DFT results

Crystal; Space group; System; Functional; Remark; Result
WMo3O8; Cmmm; on the lattice of WRu3O8; PBE; -; electronic DOS in a window of about ±0.4 eV centered on the Fermi energy 0.457 states/eV per atom
Sc₂AlGa₃As₆; Cm, No. 8; under an applied pressure of 1.5 GPa; r2SCAN; -; electronic DOS in a window of about ±0.4 eV centered on the Fermi energy 0.290 states/eV per atom
VNb₂N₃; P6̄2m, No. 189; -; optB88-vdW; -; electronic DOS in a window of about ±0.4 eV centered on the Fermi energy 0.295 states/eV per atom
Fe₁₃Co₃; P4/mmm, No. 123; -; r2SCAN; -; "electronic DOS in a window of about ±0.4 eV centered on the Fermi energy 0.496 states/eV per atom; spin polarization near the Fermi level -46.83 %; maximum spin magnetic moment on a single atom 2.775 μ_B"
Mo₆PbS₈ Chevrel phase; -; -; LDA; doubtful: the average over energy may be far from the value at the Fermi level itself, and can even change the other way; electronic DOS in a window of about ±0.4 eV centered on the Fermi energy 0.461 states/eV per atom
Hf₅NbN₆; C2/m, No. 12; -; PBEsol; -; electronic DOS in a window of about ±0.4 eV centered on the Fermi energy 0.294 states/eV per atom
ZrMo₂N₃; P6₃22, No. 182; +2.4% isotropic strain within the (112̄0) plane; r2SCAN; -; electronic DOS in a window of about ±0.4 eV centered on the Fermi energy 0.381 states/eV per atom
Fe3CoPt3Ni5; Pmm2; -; PBE; -; "electronic DOS in a window of about ±0.4 eV centered on the Fermi energy 0.838 states/eV per atom; spin polarization near the Fermi level -54.21 %; maximum spin magnetic moment on a single atom 3.050 μ_B"
TaNBr; P3m1, No. 156; under an applied pressure of 4.5 GPa; LDA; -; electronic DOS in a window of about ±0.4 eV centered on the Fermi energy 0.400 states/eV per atom
ordered W₀.₃₇₅Mo₀.₆₂₅N; P3m1, No. 156; under an applied pressure of 4 GPa; PBE; -; electronic DOS in a window of about ±0.4 eV centered on the Fermi energy 0.381 states/eV per atom
RuCo₂NiSi₈; R3m, No. 160; +1% isotropic strain within the (101̄0) plane; LAK; -; electronic DOS in a window of about ±0.4 eV centered on the Fermi energy 0.297 states/eV per atom
Li2V3NbO8; R-3m; -; revPBE; -; "electronic DOS in a window of about ±0.4 eV centered on the Fermi energy 0.472 states/eV per atom; spin polarization near the Fermi level 75.04 %; maximum spin magnetic moment on a single atom 1.694 μ_B"
Hf₃Zr₄N₇; C2/m, No. 12; +1% isotropic strain within the (100) plane; PBE; -; "electronic DOS in a window of about ±0.4 eV centered on the Fermi energy 0.330 states/eV per atom; strain energy 3.224 meV atom⁻¹; avg. in-plane stress (+ = tension) 4.437 GPa"
W₂Mo₂Se₃Te₅; Pm, No. 6; uniaxial strain ∥ [010]: +1.5%, transverse dimensions constant; PBE+D3(BJ); -; "electronic DOS in a window of about ±0.4 eV centered on the Fermi energy 0.334 states/eV per atom; strain energy 1.814 meV atom⁻¹; σ_uniaxial (tensile > 0) 1.960 GPa"
Fe₂PtPd; Pmm2, No. 25; spin-restricted; PBE; -; electronic DOS in a window of about ±0.4 eV centered on the Fermi energy 1.897 states/eV per atom
ZnCdPbO₃; P4mm, No. 99; -; r2SCAN; -; electronic DOS in a window of about ±0.4 eV centered on the Fermi energy 0.042 states/eV per atom
Ti₈C₅; R3̄m, No. 166; -; r2SCAN; -; electronic DOS in a window of about ±0.4 eV centered on the Fermi energy 0.472 states/eV per atom
CaMgCo₂Al₈; Cmmm, No. 65; -; PBE; -; electronic DOS in a window of about ±0.4 eV centered on the Fermi energy 0.294 states/eV per atom
Ta4Co6AgCu; Cm; -; r2SCAN; -; electronic DOS in a window of about ±0.4 eV centered on the Fermi energy 1.157 states/eV per atom
NbW3S8; P-6m2; -2% biaxial strain in the (0001) plane; GFN1-xTB (tight binding); -; "electronic DOS in a window of about ±0.4 eV centered on the Fermi energy 0.262 states/eV per atom; strain energy 9.180 meV atom⁻¹; avg. in-plane stress (+ = tension) -4.613 GPa"
Ge₂SiC; Pmm2, No. 25; -; GFN1-xTB (tight binding); -; electronic DOS in a window of about ±0.4 eV centered on the Fermi energy 0.232 states/eV per atom
Cu₂GeTe₃; Cc, No. 9; -; r2SCAN; -; electronic DOS in a window of about ±0.4 eV centered on the Fermi energy 0.191 states/eV per atom
W2Mo2SeTe7; Pm; -; optB88-vdW; -; electronic DOS in a window of about ±0.4 eV centered on the Fermi energy 0.293 states/eV per atom
Mg₁₀TlAs; Amm2, No. 38; using the Mg₁₀AlAs cell parameters; PBE; -; electronic DOS in a window of about ±0.4 eV centered on the Fermi energy 0.379 states/eV per atom